Computed values

1. NbMoC [Fdd2, no. 43]: DFT-r2SCAN distance between the nearest molybdenum and carbon atoms 2.13 Å, distance between the nearest niobium and carbon atoms 2.14 Å
2. La2NiCu5 [Cmcm, no. 63]: DFT-r2SCAN Cu–Cu nearest-neighbor distance 2.38 Å, distance between the nearest nickel and copper atoms 2.51 Å, distance between the nearest lanthanum and copper atoms 2.94 Å, distance between the nearest lanthanum and nickel atoms 2.94 Å
3. NiPd3Sb8 [R-3, no. 148]: DFT-r2SCAN distance between the nearest nickel and antimony atoms 2.60 Å, distance between the nearest palladium and antimony atoms 2.67 Å
4. Pb2ZnFeO6 [R3, no. 146]: r2SCAN+U distance between the nearest iron and oxygen atoms 1.96 Å, distance between the nearest zinc and oxygen atoms 2.04 Å, distance between the nearest lead and oxygen atoms 2.16 Å
5. PaNbO5 [P2221, no. 17]: DFT-r2SCAN distance between the nearest niobium and oxygen atoms 1.76 Å, distance between the nearest protactinium and oxygen atoms 2.07 Å
6. Er2Co12P7 [P-6, no. 174]: DFT-r2SCAN distance between the nearest cobalt and phosphorus atoms 2.11 Å, distance between the nearest erbium and phosphorus atoms 2.79 Å
7. Hf12Al3Sn [P4/mmm, no. 123]: DFT-r2SCAN distance between the nearest hafnium and aluminum atoms 3.03 Å, Hf–Hf nearest-neighbor distance 3.05 Å, distance between the nearest hafnium and tin atoms 3.06 Å
8. Sr3BiMn2Ti2O12 [C2/m]: r2SCAN+U distance between the nearest manganese and oxygen atoms 1.88 Å, distance between the nearest titanium and oxygen atoms 1.92 Å, distance between the nearest bismuth and oxygen atoms 2.55 Å, distance between the nearest strontium and oxygen atoms 2.67 Å
9. zinc hydroxide [P212121, no. 19]: DFT-r2SCAN distance between the nearest oxygen and hydrogen atoms 0.98 Å, distance between the nearest zinc and oxygen atoms 1.94 Å
10. Sc4CuZnGa2 [R-3m, no. 166]: DFT-r2SCAN distance between the nearest scandium and copper atoms 2.82 Å, distance between the nearest scandium and gallium atoms 2.84 Å, distance between the nearest scandium and zinc atoms 2.89 Å
11. CdInBr2F [P21/m, no. 11]: r2SCAN+rVV10 distance between the nearest cadmium and fluorine atoms 2.29 Å, distance between the nearest indium and fluorine atoms 2.43 Å, distance between the nearest cadmium and bromine atoms 2.71 Å
12. Na2PtBr6 [P21/c]: r2SCAN+rVV10 distance between the nearest platinum and bromine atoms 2.49 Å, distance between the nearest sodium and bromine atoms 2.96 Å
13. Sr2CaAsN [P4/mmm, no. 123]: r2SCAN+rVV10 distance between the nearest calcium and nitrogen atoms 2.37 Å, distance between the nearest strontium and nitrogen atoms 2.53 Å, distance between the nearest strontium and arsenic atoms 3.47 Å
14. ScFe3Co8Ga4 [R-3m, no. 166]: DFT-r2SCAN distance between the nearest cobalt and gallium atoms 2.42 Å, distance between the nearest iron and cobalt atoms 2.43 Å, distance between the nearest scandium and cobalt atoms 2.52 Å
15. ScHf2Pd9 [P4/mmm, no. 123]: DFT-r2SCAN distance between the nearest hafnium and palladium atoms 2.77 Å, Pd–Pd nearest-neighbor distance 2.80 Å, distance between the nearest scandium and palladium atoms 2.81 Å
16. hafnium(IV) nitride [R-3m, no. 166]: DFT-r2SCAN distance between the nearest hafnium and nitrogen atoms 2.03 Å
17. PdAuSn4 [P4/mmm, no. 123]: DFT-r2SCAN distance between the nearest palladium and tin atoms 2.83 Å, distance between the nearest gold and tin atoms 2.90 Å
18. Ag6TcBr12 [R-3]: r2SCAN+rVV10 distance between the nearest technetium and bromine atoms 2.51 Å, distance between the nearest silver and bromine atoms 2.64 Å
19. ordered Cs0.5Li0.5MgCl3 [C2/c, no. 15]: r2SCAN+rVV10 distance between the nearest lithium and chlorine atoms 2.32 Å, distance between the nearest magnesium and chlorine atoms 2.32 Å, distance between the nearest cesium and chlorine atoms 3.39 Å
20. C12H13N3O6 [P21]: r2SCAN+rVV10 distance between the nearest hydrogen and oxygen atoms 0.98 Å, distance between the nearest carbon and hydrogen atoms 1.08 Å, distance between the nearest oxygen and nitrogen atoms 1.23 Å, distance between the nearest carbon and nitrogen atoms 1.32 Å, N–N nearest-neighbor distance 1.35 Å, C–C nearest-neighbor distance 1.38 Å
21. PdAu3Ga2 [C2/m, no. 12]: DFT-r2SCAN distance between the nearest gold and gallium atoms 2.55 Å, distance between the nearest palladium and gallium atoms 2.55 Å
22. HfZrTiNi2Pd2As4 [Pm, no. 6]: DFT-r2SCAN distance between the nearest nickel and arsenic atoms 2.36 Å, distance between the nearest palladium and arsenic atoms 2.48 Å, distance between the nearest titanium and arsenic atoms 2.50 Å, distance between the nearest hafnium and arsenic atoms 2.70 Å, distance between the nearest zirconium and arsenic atoms 2.72 Å
23. La2NiRh3 [R-3m, no. 166]: DFT-r2SCAN distance between the nearest nickel and rhodium atoms 2.62 Å, distance between the nearest lanthanum and rhodium atoms 3.01 Å
24. Gd2SnAt2 [P-3m1]: r2SCAN+rVV10 distance between the nearest gadolinium and tin atoms 3.07 Å, distance between the nearest gadolinium and astatine atoms 3.28 Å
25. La6AuIn5 [Immm]: DFT-r2SCAN distance between the nearest lanthanum and gold atoms 3.30 Å, distance between the nearest lanthanum and indium atoms 3.37 Å
26. ordered SrZn2In0.5Al1.5 [P-4m2, no. 115]: DFT-r2SCAN distance between the nearest zinc and aluminum atoms 2.56 Å, distance between the nearest zinc and indium atoms 2.72 Å, distance between the nearest strontium and zinc atoms 3.35 Å
27. MnAg2Au [I-4m2]: DFT-r2SCAN Ag–Ag nearest-neighbor distance 2.86 Å, distance between the nearest manganese and silver atoms 2.86 Å, distance between the nearest manganese and gold atoms 2.86 Å
28. YSc5S6 [C2/m, no. 12]: DFT-r2SCAN distance between the nearest scandium and sulfur atoms 2.57 Å, distance between the nearest yttrium and sulfur atoms 2.70 Å
29. K2CaNpTe4 [P2/m]: r2SCAN+rVV10 distance between the nearest neptunium and tellurium atoms 3.03 Å, distance between the nearest calcium and tellurium atoms 3.17 Å, distance between the nearest potassium and tellurium atoms 3.44 Å
30. GdYH2I4 [P-6m2]: r2SCAN+rVV10 distance between the nearest gadolinium and hydrogen atoms 2.31 Å, distance between the nearest yttrium and hydrogen atoms 2.31 Å, distance between the nearest yttrium and iodine atoms 3.13 Å, distance between the nearest gadolinium and iodine atoms 3.14 Å
31. BaCrOsO6 [P312]: DFT-r2SCAN distance between the nearest osmium and oxygen atoms 1.90 Å, distance between the nearest chromium and oxygen atoms 1.93 Å, distance between the nearest barium and oxygen atoms 2.69 Å
32. BaPdSi4 [C2/m, no. 12]: DFT-r2SCAN Si–Si nearest-neighbor distance 2.41 Å, distance between the nearest palladium and silicon atoms 2.45 Å, distance between the nearest barium and silicon atoms 3.20 Å